{"formula": "YLaAg2S4", "sg": "I-4m2", "xc": "DFT-PBEsol", "remark": "without LO-TO splitting", "top zone-centre optical mode [1/cm]": 310}
{"formula": "GaKTe2", "sg": "I-42d", "xc": "DFT (r2SCAN)", "volume per atom [Å³ per atom]": 36.4}
{"formula": "Mn2Ti", "sg": "Fd-3m", "case": "up-up-down-down antiferromagnetic order", "xc": "DFT-PBEsol", "maximum site-projected spin moment [μ_B]": 0.000, "relative total energy (ferromagnetic start = 0) [meV per Mn atom]": 5.602}
{"formula": "CuAg", "sg": "R-3m", "case": "ε_[0001] = +0.75%, uniaxial", "xc": "SCAN+rVV10", "D(E) averaged from about 0.2 eV below to about 0.2 eV above E_F [states/eV per atom]": 0.271, "⟨v_F⟩ [10⁵ m/s]": 12.82, "energy relative to the unstrained structure [meV atom⁻¹]": 0.297, "σ (uniaxial, tension positive) [GPa]": 1.560}
{"formula": "Cu7CdO8", "sg": "P3m1", "case": "ε_biax = -1.5% in the (0001) plane", "xc": "DFT (r2SCAN)", "(0001) out-of-plane strain [%]": 1.534}
{"formula": "C4H12CuN2O4", "sg": "P21/c", "case": "pressure: 2 GPa", "xc": "PBEsol+U+SOC", "net magnetization [μ_B/atom]": 0.04}
{"formula": "In2AuPtLa", "sg": "P4/nmm", "xc": "TASK", "D(E) averaged from about 0.2 eV below to about 0.2 eV above E_F [states/eV per atom]": 0.549}
{"formula": "anti-rutile Ti2N", "case": "ε_biax = -2.4% in the (100) plane", "xc": "SG4", "remark": "doubtful: the average over energy may be far from the value at the Fermi level itself, and can even change the other way", "D(E) averaged from about 0.2 eV below to about 0.2 eV above E_F [states/eV per atom]": 0.475}
{"formula": "Pb3Pd2RuMg3", "sg": "P-62m", "xc": "DFT (r2SCAN)", "volume per atom [Å³ per atom]": 19.8}
{"formula": "Ga4HgAs4Se", "sg": "R3m", "case": "ε_[1-100] = +3.6%, uniaxial", "xc": "PET-MAD-S 1.6+D3(BJ) (machine-learned potential)", "energy relative to the unstrained structure [meV atom⁻¹]": 8.213, "σ (uniaxial, tension positive) [GPa]": 3.136}
{"formula": "Ti3Ag3Au", "sg": "Cmmm", "case": "-0.8% biaxial strain in the (010) plane", "xc": "PET-OMat-S (machine-learned potential)", "volume per atom [Å³ per atom]": 17.0}
{"formula": "ZnCuO2", "sg": "P3m1", "case": "ε_[1-100] = +2%, uniaxial", "xc": "PET-OMat-S (machine-learned potential)", "energy relative to the unstrained structure [meV atom⁻¹]": 1.555, "σ (uniaxial, tension positive) [GPa]": 1.958}
{"formula": "GaAlS2", "sg": "Cm", "xc": "PET-OMAD-S+D3(BJ) (machine-learned potential)", "shear modulus (VRH average) [GPa]": 23.40, "isotropic Young's modulus in the Voigt–Reuss–Hill (VRH) scheme [GPa]": 59.12, "Poisson's ratio (Voigt–Reuss–Hill average)": 0.263}
{"formula": "Cu4STe3", "sg": "P4mm", "xc": "hybrid DFT (HSE06)", "theoretical band gap [eV]": 0.00}
{"formula": "SiGeS4", "sg": "I-4", "case": "-1% biaxial strain in the (100) plane", "xc": "DFT (LDA)", "remark": "doubtful", "hole conductivity effective mass (directional harmonic mean) [m_0]": 1.133}
{"formula": "Ca3Cu7MgZn", "sg": "R3m", "xc": "DFT (r2SCAN)", "D(E) averaged from about 0.4 eV below to about 0.4 eV above E_F [states/eV per atom]": 0.458}